Simulation summary

threefold-coordinated Ga with a dangling bond, bonded to two As and one O, near the interface of Al2O3 on the Ga-terminated GaAs(001) surface, 0.8 Å into the GaAs from interface 1, the upper cation-terminated (001) face of GaAs against Al2O3, total charge 0, reaction: Ga-H + H′2 → Ga-H′ + HH′ / r²SCAN (remark: one path at one site in one model; not checked against measurements) / ΔE of the final state (reference: passivated site alone at q = 0 and free H2) 0.66 eV
Ge(SiH3)(OH)2-SiH3 + HO2⁻ reaction in aqueous solution (Ge–Si bond oxidation, SiGe cluster model), 3 more waters included explicitly, 1 mol dm⁻³ etchant, oxidation proceeds stepwise / PBE0-D3(BJ)/SMD//B3LYP-D4 (remark: this method missed its lab check) / G_rel of the reactant complex (RC) at 25 °C, with the infinitely separated reactants set to zero 20.4 kJ/mol / Gibbs free energy of the first intermediate (adduct) relative to the separated reactants at 25 °C 12.8 kJ/mol / Gibbs energy of the second transition state relative to the separated reactants (Si-O forms and Ge-O breaks, 25 °C) 26.5 kJ/mol / Gibbs energy of the second intermediate relative to the separated reactants (with the bond whole, 25 °C) 6.4 kJ/mol / relative Gibbs energy of TS3 (Ge-Si scission, 25 °C, separated reactants = 0) 18.2 kJ/mol / Gibbs energy of the third intermediate relative to the separated reactants (with the bond broken and nothing in its place, 25 °C) -1.8 kJ/mol